crystal	system	functional	conduction-band effective mass [m_0]
CuPt-ordered GaP$_{0.5}$As$_{0.5}$	at 0.5 GPa	GLLB-SC	0.12